{"formula": "RbK₂ScCl₆", "sg": "R3̄", "case": "ε_[112̄0] = +0.5%, uniaxial", "xc": "GGA-PBEsol", "lowest optical phonon frequency at Γ (imaginary shown as negative) [cm⁻¹]": 56.88, "average high-frequency dielectric constant": 2.604, "orientationally averaged refractive index in the long-wavelength limit": 1.614}
{"formula": "Li₂TiN₂", "sg": "P3̄m1", "xc": "LDA+U", "lowest optical phonon frequency at Γ (imaginary shown as negative) [cm⁻¹]": 217.3, "average high-frequency dielectric constant": 8.561, "orientationally averaged refractive index in the long-wavelength limit": 2.926}